Computed values

Calculations on Li₂PbThTe₄ [P2/m] with r2SCAN+rVV10 yield a formation energy of -1.07 eV per atom. Calculations on NiPt9Zn2 [P4/mmm] with r2SCAN yield a formation energy of -0.28 eV per atom. Calculations on Ruddlesden–Popper Cs₃Pb₂Br₇ with r2SCAN+rVV10 yield a formation energy of -1.55 eV per atom. Calculations on Sc₃Mg₂Pt₃ [P6₃/mcm] with r2SCAN yield a formation energy of -1.04 eV per atom. With r2SCAN, we obtain for La4RuSn [C2/c] a formation energy of -0.50 eV per atom. Calculations on CaPtF₅ [C2/c] with r2SCAN yield a formation energy of -2.57 eV per atom. Calculations on LaYAg₂Bi₄ [P4mm] with r2SCAN+rVV10 yield a formation energy of -0.61 eV per atom. With r2SCAN+U, we obtain for RbCeBr₃ [Pnma] a formation energy of -2.04 eV per atom. Calculations on C15H22O2 [P21] with r2SCAN+rVV10 yield a formation energy of -0.20 eV per atom. With r2SCAN, we obtain for Ti₃Rh₂Pd [P4/mmm] a formation energy of -0.71 eV per atom. With r2SCAN, we obtain for CaLa2Ni3Pt6 [R-3m] a formation energy of -0.78 eV per atom. Calculations on Cu₂RhSe₄ [P2/m] with r2SCAN yield a formation energy of -0.31 eV per atom. With r2SCAN, we obtain for Ba₂SrAu [R3m] a formation energy of -0.40 eV per atom. Calculations on AgNiTe [F-43m] with r2SCAN yield a formation energy of -0.02 eV per atom. With r2SCAN, we obtain for Mg₄NiBi₂ [I4/mcm] a formation energy of -0.15 eV per atom. With r2SCAN, we obtain for Sc5CoIn4 [P4/mmm] a formation energy of -0.52 eV per atom. Calculations on NH₄Ho(SO₄)₂·H₂O [P2₁/c] with r2SCAN yield a formation energy of -1.58 eV per atom. With r2SCAN, we obtain for Zr2Mn7 [Cm] a formation energy of -0.04 eV per atom. Calculations on Li₂YbNb₂O₇ [Imm2] with r2SCAN yield a formation energy of -2.89 eV per atom. With r2SCAN+rVV10, we obtain for Rb2SrBr4 [Pbam] a formation energy of -2.18 eV per atom. With r2SCAN, we obtain for Ca₃Ag₈Zn [R3m] a formation energy of -0.17 eV per atom. With r2SCAN, we obtain for CrMnAu₂ [I4̄m2] a formation energy of -0.24 eV per atom. With r2SCAN, we obtain for MoCr₄Ru [F4̄3m] a formation energy of 0.28 eV per atom. With r2SCAN+rVV10, we obtain for CuInPoSe [I212121] a formation energy of -0.29 eV per atom.